Calculated properties

the gas-phase dissociation WCl2Br2⁺ → WCl2Br + Br⁺
functional: ωB97M-V//ωB97X-D3(BJ)
remark: not checked against measurements
ΔE_diss(0 K): 6.72 eV

C6H6 adsorbed on Ru/Si-terminated CsCl-type RuSi(110), 0.97 nm² cell
functional: optB88-vdW//rev-vdW-DF2
remark: not checked against measurements; at best metastable in rev-vdW-DF2; a forced packing, past saturation
E_ads per adsorbate at 3.1 nm⁻² (average, negative = bound): 0.18 eV
E_ads per adsorbate at 4.1 nm⁻² (average, negative = bound): 1.04 eV